DFT results

According to DFT-r2SCAN, tetragonal zirconium niobium tantalum germanide (ZrNb4TaGe4) [P4/m] has a mixing enthalpy with respect to P4/m Zr5TaGe4 and P4/m Nb5TaGe4 of 11.48 meV/atom.